Simulation summary

With DFT-r2SCAN, we obtain for an Au atom occupying a Pt lattice site (site 2 of 3) in SrPt3 (C2/m) (1 in every 27 substituted) a DOS within ~0.4 eV of E_F of 0.536 states/eV per atom.

Calculations on BaMg2AgIn (I4mm) with MS-PBEl yield a DOS within ~0.4 eV of E_F of 0.703 states/eV per atom.

Calculations on a neutral Cu-on-In antisite in Au7CuIn2Sb2 (C2/m) (24-atom cell) with DFT-HSE06 yield a DOS within ~0.4 eV of E_F of 0.342 states/eV per atom.

With DFT-r2SCAN, we obtain for a neutral Pd atom occupying a Cm lattice site in CmPd3 (Pm-3m) (supercell size: 32 atoms) (remark: doubtful) a DOS within ~0.4 eV of E_F of 0.587 states/eV per atom.

Calculations on YB6 (yttrium hexaboride) (Pm-3m) with PBEsol+SOC yield a DOS within ~0.4 eV of E_F of 0.125 states/eV per atom.

With DFT-r2SCAN, we obtain for Fe2Rh4Pt3 (C2/m) (remark: not the ground state) a DOS within ~0.4 eV of E_F of 0.931 states/eV per atom, a spin polarization around the Fermi energy of -2.63 % and a maximum spin magnetic moment on a single atom of 3.482 μB.

With DFT-r2SCAN, we obtain for Ta3VPd4 (I4mm) a DOS within ~0.4 eV of E_F of 0.718 states/eV per atom and a mixing energy relative to TaPd and VPd in the P4/nmm structure of 20.96 meV/atom.

Calculations on Fe5AgGe2 (P-4m2) (middle pair) with DFT-HSE06 yield a DOS within ~0.4 eV of E_F of 0.282 states/eV per atom, a spin polarization around the Fermi energy of -24.45 %, a cell spin magnetic moment of 28.19 μB and a maximum spin magnetic moment on a single atom of 3.032 μB.